First-principles data

compound & system & theory & shortest N–Rh bond length between adsorbate and surface [angstrom] & intra-adsorbate N–H bond length [angstrom] & N–N bond distance in the adsorbate [angstrom] \\
\hline
NH$_2$NH* on NH-precovered Rh(111), 4.0 NH nm⁻² & 1.01 nm² cell & rev-vdW-DF2 & 2.08 & 1.03 & 1.44 \\